DFT results

As dangling bond (backed by one As, one Ga and one In) with Se in place of the As near the interface of Al₂O₃ on As-terminated In₀.₅Ga₀.₅As(001), interface 1 (Al₂O₃ on the upper As-terminated In₀.₅Ga₀.₅As(001) face), 0.9 Å into the In₀.₅Ga₀.₅As | DFT-r2SCAN (remark: one site in one model; not checked against measurements) | passivation reaction energy (negative if exothermic) exchanging atoms with trigonal Se and grey As (Fermi level at mid-gap of In0.5Ga0.5As) -0.99 eV